First-principles data

We ran r2SCAN+rVV10 with HSE06 band edges on Ni(001) on top of spinel-type ZnGa$_2$O$_4$(001) and found that its Φ$_{Bn}$ is 1.09 eV.

When Os$_3$TiZrSc in P3m1 is calculated with r²SCAN, the magnetization M is 0.0 Bohr magnetons per atom.

We ran r2SCAN+rVV10 with HSE06 band edges on Pt(110) [Fm$\bar{3}$m] on top of Pb$_2$O$_3$(100) [P2$_1$/c] (remark: this method failed a lab check: a barrier's change between two metals on one substrate) and found that its Φ$_{Bn}$ is 0.374 eV and its Φ$_{Bp}$ is 1.61 eV.

We ran r2SCAN+rVV10 with HSE06 band edges on Mg$_3$Sb$_2$(0001) [P$\bar{3}$m1]/BaAl$_2$O$_4$(0001) [P6$_3$22] and found that its hole barrier from the film into the substrate is 5.03 eV and its electron barrier from the substrate into the film is -0.0901 eV.

We ran r2SCAN+rVV10 on Pnma Co2Si(101) on Pna21 BiInO3(100) and found that its shortest interatomic distance across the interface is 1.70 Å and its interface dipole potential is 0.0854 eV.

When ZnSb$_2$O$_6$(100) [P4$_2$/mnm] with a Ni$_3$S$_2$(10$\bar{1}$1) [R32] overlayer is calculated with r2SCAN+rVV10 (remark: this method failed a lab check: work of separation), the interfacial work of separation is 0.861 J/m2.

We ran revTPSS on D023 Al$_3$Hf and found that its magnetization M is 0.0 Bohr magnetons per atom.

When In0.5Ga0.5As0.9375Sb0.0625/Al0.625Ga0.375As0.25Sb0.75 on InP(001) is calculated with HSE06+SOC, the electron barrier from the first layer into the second layer is 0.952 eV, the hole barrier from the first layer into the second layer is -0.313 eV, the calculated band gap of the first layer is 0.562 eV and the calculated band gap of the second layer is 1.20 eV.

When Hf$_7$SiO$_{16}$ in P$\bar{4}$m2 is calculated with r²SCAN, the volume per atom is 11 Å³ per atom.

We ran r2SCAN+rVV10 on OsAs$_2$(010) [Pnnm] with an AlNbO$_4$(001) [C2/m] overlayer and found that its interfacial work of separation is 0.367 J/m2, its shortest interatomic distance across the interface is 3.05 Å and its interface dipole potential is 0.0464 eV.

We ran r2SCAN+rVV10 on BaHfN$_2$(001) [P4/nmm] with a KZnF$_3$(100) [Pm$\bar{3}$m] overlayer and found that its interfacial work of separation is 2.69 J/m2, its shortest interatomic distance across the interface is 1.97 Å and its interface dipole potential is 2.52 eV.

When SiB$_3$(110) [Imma]/CaSnO$_3$(010) [Pnma] is calculated with r2SCAN+rVV10 with HSE06 band edges, the hole barrier from the film into the substrate is 2.05 eV and the electron barrier from the substrate into the film is 0.0300 eV.